Computed values

[r2SCAN meta-GGA] Sc-Au-In compound Sc4Au3In (space group R-3m), (10-10)-plane biaxial strain: -2% (remark: without LO-TO splitting): highest-frequency Γ mode without LO–TO splitting = 226 cm⁻¹
[DFT (PBEsol)] As1 Ga1 In5 P5 (space group P3m1), +2% biaxial strain parallel to (11-20), zero out-of-plane strain: strain-induced change in total energy = 9.172 meV/atom, average in-plane stress (tensile positive) = 2.783 GPa
[DFT (PBEsol)] La2NiP2 (lanthanum nickel phosphide) (space group I4/mmm), (100)-plane biaxial strain: -1.5% (remark: without LO-TO splitting): highest-frequency Γ mode without LO–TO splitting = 443 cm⁻¹
[HISS] Pt-Rh-Cu compound Pt2RhCu3 (space group P4/mmm): V/N = 13.5 Å³/atom
[DFT (PBEsol)] InAl2P2As (space group Imm2) (remark: doubtful): low-frequency dielectric constant = 12.2
[PET-OMat-S (machine-learned potential)] LuTi2InC (lutetium titanium indium carbide) (space group P4/mmm): formation energy = -0.51 eV per atom
[DFT (PBEsol)] In3Ga2Al2P7 (space group I-4m2): hole effective mass (harmonic mean over directions) = 0.235 mₑ, shear modulus (VRH average) = 40.23 GPa, polycrystalline Young's modulus (Hill) = 102.8 GPa, stiffness matrix element C11 = 139.1 GPa, stiffness matrix element C12 = 33.07 GPa
[PET-OMat-S (machine-learned potential)] NbMoB2 (niobium molybdenum boride) (space group Pmc21) (remark: without LO-TO splitting): highest-frequency Γ mode without LO–TO splitting = 651 cm⁻¹
[DFT (PBEsol)] Ba2 Cl2 Hg1 O2 (space group C2/m) (remark: without LO-TO splitting): highest-frequency Γ mode without LO–TO splitting = 597 cm⁻¹
[HSE06 hybrid DFT] Pd2AgGa (space group I4/mmm): formation energy = -0.53 eV per atom
[optB88-vdW] Ba-Ca-Cd compound Ba3Ca5Cd2 (space group P1) (remark: doubtful: it includes the strain energy of another functional's geometry): formation energy = -0.12 eV per atom
[DFT (PBEsol)] Na1 S1 Sc1 Se1 (space group R3m): V/N = 23.4 Å³/atom
[r2SCAN meta-GGA] Cs3 F1 O4 S1 (space group P-43m): V/N = 23.2 Å³/atom
[r2SCAN meta-GGA] MoSi2-type Cr2Al, +1.6% biaxial strain parallel to (110), zero out-of-plane strain: mean nearest-neighbour (NN) spacing = 2.451 Å, shortest Al–neighbor distance in the first coordination shell = 2.636 Å, maximum distance from Al to its first-shell neighbors = 2.952 Å
[DFT (PBEsol)] Ga2Al4PNAs4 (space group Cm) (remark: doubtful: the gap is so narrow that the bands may be inverted): m_e* = 0.09 mₑ
[r2SCAN meta-GGA] MgV2S6 (magnesium vanadium sulfide) (space group C2/m), (001)-plane biaxial strain: +3%: calculated E_gap = 0.82 eV